First-principles data

orthorhombic NiVP (100) (Pnma) (outermost layer V, subsurface Ni) was studied in r²SCAN, where its surface energy σ equals 2.2 J/m².
Within r²SCAN, the (10-1) surface of WSiO5 (C2/c) (ending in half a plane of SiO over O) is found to have a surface energy σ of 0.8 J/m².
Within r²SCAN, tetragonal PdBaF₄ (100) (I4/mcm) (outermost layer 2 F, subsurface BaPd) is found to have a surface energy σ of 0.4 J/m².
Within r²SCAN+rVV10, cubic holmium polonide (100) (Fm3̄m) (outermost layer HoPo, subsurface HoPo) is found to have a surface energy σ of 0.3 J/m².
tetragonal MnPrSi (001) (P4/nmm) (outermost layer Pr, subsurface Si) was studied in r²SCAN, where its surface energy σ equals 0.8 J/m².
Within r²SCAN+U, orthorhombic RhCoSr₂O₅ (010) (Cmc2₁) (outermost layer half a layer of O, subsurface Co) is found to have a surface energy σ of 0.7 J/m².
Within r²SCAN+rVV10, tetragonal Pb₂CsCl₅ (102) (outermost layer Pb, subsurface 2 Cl) is found to have a surface energy σ of 0.3 J/m².
tetragonal Ga₂Rh₄MnMg (101) (P4/mmm) (outermost layer half a layer of MgMn, subsurface 2 Rh) was studied in r²SCAN, where its surface energy σ equals 2.2 J/m².